Calculated properties

| formula | symmetry | system | method | remark | result |
|---|---|---|---|---|---|
| gas-phase dissociation RhCp(NH3)⁻ (rearranged) → Rh(NH3) + Cp⁻ | - | - | ωB97M-V//ωB97X-D3(BJ) | not checked against measurements; the ion is at best metastable; a dipole-bound anion wouldn't show in this basis | ΔE_diss(0 K) 1.44 eV |
| TiAl3 | I4/mmm, tetragonal | freestanding 1.14-nm-thick (112)-oriented thin film, D022 structure, 5 atomic layers, 300 K, current along [1-10] | DFT (r2SCAN) | not checked against measurements; magnetic here, unlike the bulk, perhaps spuriously; functionals differ widely on its moments | ballistic conductance per unit width G/W 4.72 G₀/nm; ballistic conductance per unit cross-sectional area 0.320 ×10¹⁵ S/m²; per-area ballistic conductance ratio (G/A)/(G/A)_bulk 0.648; conductivity normalised by its bulk value at the same constant τ 0.365; majority-spin fraction of the ballistic conductance 45 % |
| the gas-phase dissociative ionization e⁻ + Ta(iPr)Cl4 → Ta(iPr)Cl3⁺ (rearranged) + Cl + 2 e⁻ | - | - | B2GP-PLYP-D3(BJ)//ωB97X-D3(BJ) | not checked against measurements | minimum energy thermochemically required for the reaction at 0 K 10.39 eV |
| CsCl-structured NiAl(110) on both sides of 3.4 N atoms per square nanometre | - | sequence from the lowest layer up, close-packed atomic rows parallel to each other | r²SCAN + Landauer transport | this method missed its lab check on sharp joins of pure metals; an idealized interface | specific resistance 0.687 fΩ m²; mean electron reflectivity 41.3 %; Landauer conductance per unit area 0.6021 ×10¹⁵ S/m² |